HfV2O6 [C222], -3% biaxial strain in the (100) plane by DFT (PBE) → longest distance from O to its first shell of neighbours 1.940 Å, strain normal to the (100) plane 4.038 %